Simulation summary

r²SCAN+rVV10 run on HgInPSe (R3m) finished: total magnetic moment per atom = 0.00 μ_B/atom
r2SCAN meta-GGA run on Nb3VCo2Ni2Sn4 (Cmm2) finished: total magnetic moment per atom = 0.16 μ_B/atom
r2SCAN meta-GGA run on Hf₂GaN (hafnium gallium nitride) (P6₃/mmc, #194) finished: total magnetic moment per atom = 0.00 μ_B/atom
rev-vdW-DF2 run on CuGaSe2 (P2/m) finished: total magnetic moment per atom = 0.00 μ_B/atom